Computed values

[DFT (r2SCAN)] Ga2SeS (Pmn21), (100) surface, 9.3 Å film: electron affinity (EA) = 4.04 eV
[PBE+D3] wurtzite CuH, (10-10) face, d_slab = 4.9 Å: electron affinity (EA) = 4.08 eV
[HSE06@PBE] wurtzite CdTe (P6_3mc, #186), (10-10) face, d_slab = 7.9 Å: electron affinity (EA) = 3.59 eV [expt.: CdTe (zinc blende, F-43m): electron affinity = 4.3 eV]
[DFT (PBEsol)] CdZnS2 (R3m), (11-20) surface, 5.9 Å film: electron affinity (EA) = 3.92 eV
[DFT (PBEsol)] monoclinic ordered Si0.5Ge0.5 (C2/c, #15), (001) face, hydrogen-terminated film, 4.8 Å thick: electron affinity (EA) = 3.08 eV
[DFT (r2SCAN)] monoclinic ordered Sb2Se1.5Te1.5 (C2/m, #12), (010) face, d_slab = 8.3 Å: electron affinity (EA) = 4.02 eV
[DFT (PBE)] Ge2N2O (Cmc21), (010) surface, 5.8 Å film: electron affinity (EA) = 4.85 eV
[BLYP] anatase TiO2 (I41/amd), (110) surface, 6.7 Å film: electron affinity (EA) = 4.12 eV [expt.: TiO2 (anatase, I41/amd): electron affinity = 4.1 eV (conduction band minimum relative to vacuum)]
[DFT (PBE)] rhombohedral CdHgZn3S5 (R3m, #160), (11-20) face, d_slab = 7.8 Å: electron affinity (EA) = 3.87 eV
[DFT (PBEsol)] wurtzite HgSe, (11-20) face, d_slab = 10.9 Å: electron affinity (EA) = 4.84 eV
[DFT (PBE)] t-HfO2, (100) face, d_slab = 7.1 Å: electron affinity (EA) = 2.10 eV [expt.: HfO2 (phase not stated): electron affinity = 2.7 eV]
[DFT (PBE)] rhombohedral ordered InP0.5Sb0.5 (R3m, #160), (11-20) face, d_slab = 6.6 Å: electron affinity (EA) = 4.53 eV